Calculated properties

MoIn4 (Im-3m); r2SCAN meta-GGA (remark: without LO-TO splitting); top zone-centre optical mode 238 cm⁻¹
La2Rh (R-3m), (0001)-plane biaxial strain: -0.8%; r2SCAN meta-GGA; calculated energy band gap 0.00 eV
WO2 (Fm-3m); DFT (PBEsol) (remark: without LO-TO splitting); top zone-centre optical mode 552 cm⁻¹
AgCuSb2 (Amm2); r2SCAN meta-GGA; total EPC strength λ 0.611; electronic mean free path at T = 300 K 7.474 nm
Ti2NbRuAl4 (Pmmm); LAK; mean density of states in a window of roughly ±0.2 eV centred on EF 0.638 states/eV per atom
Pt3Cu2 (R-3m), external pressure of 16 GPa; HSEsol (remark: doubtful: the average over energy may be far from the value at the Fermi level itself, and can even change the other way); mean density of states in a window of roughly ±0.2 eV centred on EF 0.463 states/eV per atom
Sc3GaAlN5 (I4mm); PET-OMat-S (machine-learned potential); ΔHf -1.34 eV atom⁻¹
BaSiClF5 (I4mm); DFT (PBEsol) (remark: doubtful: the cell and its end members may not have kept one structure); energy relative to the composition-weighted average of BaSiF6 and BaSiCl6 in their Fm-3m forms -7.857 meV per atom
NiCd (Pnma); DFT-LDA; mean density of states in a window of roughly ±0.2 eV centred on EF 0.627 states/eV per atom
Hf2Ti2N3 (Imm2); HSE12 (remark: doubtful: the average over energy may be far from the value at the Fermi level itself, and can even change the other way); mean density of states in a window of roughly ±0.2 eV centred on EF 0.258 states/eV per atom
Cd2Zn4Se4STe (P1); PET-MAD-S 1.6 (machine-learned potential); Hill shear modulus 22.29 GPa; E_VRH 58.93 GPa; Hill-averaged Poisson ratio 0.322; longitudinal wave velocity of the polycrystalline aggregate 3.991 km s⁻¹; transverse wave speed cT in a polycrystalline solid 2.046 km s⁻¹; Debye temperature (elastic) 233.4 K
orthorhombic BaH2; DFT (PBEsol); Debye temperature (elastic) 249.1 K
Ti5Ru (Cmmm); optB86b-vdW; calculated energy band gap 0.00 eV
CaPtAgGe2 (I-4m2); DFT (PBEsol); crystal density 8.454 g/cm3; nearest-neighbor distance averaged over all atoms 2.661 Å; lattice parameter a 4.333 Å; c-axis length 10.21 Å; Ca-site bond length averaged over the 16 nearest neighbours 3.326 Å
ScSnIO6 (P312), +2.4% biaxial strain in the (0001) plane; DFT (PBEsol); elastic strain energy 11.61 meV per atom; average in-plane stress (tensile positive) 5.477 GPa
LiZrSe2 (P-3m1), uniaxial strain ∥ [0001]: +0.75%; TM; mean density of states in a window of roughly ±0.2 eV centred on EF 0.394 states/eV per atom; Fermi velocity averaged over the Fermi surface 5.297 10⁵ m/s; elastic strain energy 0.253 meV per atom; longitudinal stress in uniaxial tension (+) or compression (−) 0.662 GPa